First-principles data

We ran r2SCAN on Al₃Cu (Pm3̄n, #223) and found that its density is 4.038 g/cm³, its mean distance to the nearest neighbour is 2.531 Å, its lattice constant a is 4.916 Å and its mean distance from the Cu site to its 12 nearest neighbours is 2.748 Å.

When Ag₂Ba₂Lu₂S₅Se (Cm, #8) is calculated with r2SCAN, the density is 6.082 g/cm³, the mean distance to the nearest neighbour is 2.732 Å, the lattice constant a is 17.39 Å, the lattice constant b is 4.033 Å, the lattice constant c is 8.630 Å and the β of the conventional cell is 103.1 °.

We ran PBEsol on AgCuLa₂ (Amm2, #38) and found that its density is 7.300 g/cm³, its mean distance to the nearest neighbour is 2.910 Å, its lattice constant a is 4.660 Å, its lattice constant b is 3.998 Å, its lattice constant c is 10.97 Å and its mean distance from the Ag site to its 9 nearest neighbours is 3.061 Å.

We ran PBEsol on AuNb₂Ti₃ (P4/mmm, #123) and found that its density is 8.753 g/cm³, its mean distance to the nearest neighbour is 2.771 Å, its lattice constant a is 3.242 Å, its lattice constant c is 9.501 Å and its mean distance from the Au site to its 8 nearest neighbours is 2.807 Å.